- wurtz-stannite Cu<sub>2</sub>HgSiS<sub>4</sub>, Mo<sub>Hg</sub>, 1 out of 4: OFR2 theoretical E<sub>LUMO</sub> − E<sub>HOMO</sub> 0.029 eV
- TaNb5As2P4 (space group P1), Zr substituting for Ta, 1 in 4: HSE theoretical E<sub>LUMO</sub> − E<sub>HOMO</sub> 0.000 eV
- Ga<sub>2</sub>SnTe (space group I-42d), Cd<sub>Ga</sub>, 6.25% Cd doping: r²SCAN theoretical E<sub>LUMO</sub> − E<sub>HOMO</sub> 0.000 eV
- Cd<sub>3</sub>Hg<sub>4</sub>Te<sub>7</sub> (space group Cm), Ga<sub>Hg</sub> (site 1 of 4), 1 out of 8: r2SCAN+D3(BJ) theoretical E<sub>LUMO</sub> − E<sub>HOMO</sub> 0.000 eV
- Ba<sub>2</sub>In<sub>2</sub>O<sub>5</sub> (space group P4/mmm), Cd<sub>In</sub>, 1 out of 8: HSE theoretical E<sub>LUMO</sub> − E<sub>HOMO</sub> 0.000 eV
- CsAg<sub>3</sub>Br<sub>6</sub> (space group P1), neutral V<sub>Br</sub> (site 6 of 6), supercell of 30 atoms: HSE (remark: doubtful: a missing or small moment may come from starting with too little spin, or none) theoretical E<sub>LUMO</sub> − E<sub>HOMO</sub> 0.000 eV
- In<sub>4</sub>Al<sub>3</sub>P<sub>7</sub> (space group R3m), neutral V<sub>In</sub> (site 4 of 4), supercell of 42 atoms: GGA-PBEsol theoretical E<sub>LUMO</sub> − E<sub>HOMO</sub> 0.000 eV
- LiHg<sub>23</sub>Se<sub>12</sub>Te<sub>12</sub> (space group Cm): GGA-PBEsol theoretical E<sub>LUMO</sub> − E<sub>HOMO</sub> 0.000 eV